Computed values

crystal  space group  system  theory  remark  result
a-In-Zn-O (cation ratio In:Zn = 5:1)  -  O atom (bonded to 3 In and 1 Zn; 3.18 Å from the defect) at interstitial H (charge -1; as H on metal; nearest metals In at 1.9 Å, In at 2.0 Å, Zn at 2.7 Å, In at 2.9 Å and In at 3.5 Å)  HSE06 on r2SCAN geometries  such values missed their lab check; a learned potential made the glass; usually not the lowest form at this charge; includes a lasting rearrangement of the glass  oxygen-17 quadrupolar coupling C_Q -2.04 MHz
bare Ge(111), with adatoms and rest atoms (2×2)  -  etch step CH3Cl(g) → CH3 (on 1 Ge) + Cl (on 1 Ge) (CH3Cl breaking its C-Cl bond), 1.66 nm² cell  HSE06-D3(BJ)//r2SCAN+rVV10  not checked against measurements  Ea (from the adsorbed state) 0.83 eV; transition state energy ETS referenced to the free reactants 0.42 eV; reverse activation barrier 2.54 eV; overall activation barrier ΔE‡ (largest uphill difference between any state and a subsequent one) 0.83 eV
Ga vacancy with added 3 H near the interface of Si3N4 on the polar faces of Al0.25Ga0.75N  -  3.2 Å into the Al0.25Ga0.75N from interface 1, the metal face, (0001), of Al0.25Ga0.75N against Si3N4  HSE06  one site in one model; not checked against measurements  binding energy (positive if bound) relative to 3 separate atoms of interstitial H 5.8 Å into the Al0.25Ga0.75N (Fermi level at mid-gap of Al0.25Ga0.75N) 7.33 eV; binding energy (positive if bound) relative to 3 separate atoms of interstitial H 5.8 Å into the Al0.25Ga0.75N (Fermi level at the CBM of Al0.25Ga0.75N) 5.13 eV
triclinic Ge₄Se₃S  No. 2  interstitial Co atom (Coᵢ), an ordered alloy  DD-RSH-CAM  a lower state may be missing; a less sure level; less sure for a partly filled d or f shell; a charge may not be stable; this method missed its lab check  ε(+1/+2) − Ev 1.05 eV; Ec − ε(+1/+2) 0.36 eV
cubic Al (aluminium)  No. 225  atomic fluorine adsorbed on the (111) surface, unreconstructed, with the B step (close-packed, with a triangular microfacet), on the vicinal (332) surface with terraces 13.1 Å wide, one F per 8.5 Å of step, with F at the step, bonded to 1 Al of the step's edge  PBEsol  converged only to about 0.04 eV  ΔΦ relative to the clean surface 0.43 eV
tetragonal (P42/nmc) ZrO2 with In on 6.25% of the cation sites and compensating vacancies on 1.56% of the O sites  -  clamped to the polar phase's (001) plane at 0% biaxial strain, in its own lowest orientation, one quasi-random Zr30In2O63 cell  LDA  the same calculation in r2SCAN+rVV10 missed its lab check  total energy difference with respect to the Pca2_1 ferroelectric film 8.5 meV per formula unit
α-aluminum(III) oxide  No. 167  defect pair of a La substitutional on Al and a Si substitutional on Al (LaAl–SiAl), charge 0, spin 1/2, about C1 symmetry, nucleus: La with 9 O at 2.09 to 2.97 Å, part of the defect, 2.94 Å from the atom with the most spin  PBEsol on HSE06 geometries  this charge is never the stable one  Voronoi atomic spin population ρ 0.046 electrons
TiAl3  I4/mmm  P trapped at a vacancy of Ti, P next to 3 Ti and 9 Al, one Al atom moved from its own site to a site of Ti  PBEsol on rescaled r2SCAN geometries  not checked against measurements  Eb of interstitial P to the vacancy (no ZPE, Eb > 0 for attraction) 2.43 eV; zero-point-corrected vacancy binding energy E_bind of interstitial P (ZPE from r2SCAN, positive when binding is favorable) 2.44 eV